* diamond cubic Si, Ga_Si–Ni_i pair, charge -1, atom: Ni with 6 Si at 2.30 to 2.38 Å, part of the defect: r2SCAN ΔSCF (remark: such values missed their lab check, which had only other elements; one k-point can split like atoms by about 0.3 eV) core-level Ni 2p binding-energy shift (relative to interstitial Ni at charge 0) -0.40 eV, initial-state part of the Ni 2p shift (relative to interstitial Ni at charge 0) -0.34 eV, final-state (screening) part of the Ni 2p shift (relative to interstitial Ni at charge 0) -0.06 eV